Calculated properties

Q: What does r2SCAN give for Fe4O5(001) (Cmcm)?
A: The surface energy per unit area is 1.27 J m⁻².

Q: What does r2SCAN give for the (02-21) surface of Sc2SeS (R3m)?
A: The surface energy per unit area is 1.14 J m⁻².

Q: What does r2SCAN give for Cr3LuMg2S8(01-15) (R-3m) (remark: may be polar)?
A: The surface energy per unit area is 0.86 J m⁻².

Q: What does r2SCAN give for O4Sc2Zn(100) (Fd-3m)?
A: The surface energy per unit area is 1.25 J m⁻².

Q: What does r2SCAN give for InMgSc(0001) (P63/mmc)?
A: The surface energy per unit area is 1.09 J m⁻².

Task: estimate the r2SCAN result for the (0001) surface of ScInTe3 (R3m).
Answer: surface energy per unit area 0.08 J m⁻²

Q: What does r2SCAN give for the (100) surface of Ni2Ta8O15 (C2/c) (remark: perhaps lowered by a distortion)?
A: The surface energy per unit area is 1.16 J m⁻².

Task: estimate the r2SCAN result for the (221) surface of A15 V3Si (Pm-3n).
Answer: surface energy per unit area 2.63 J m⁻²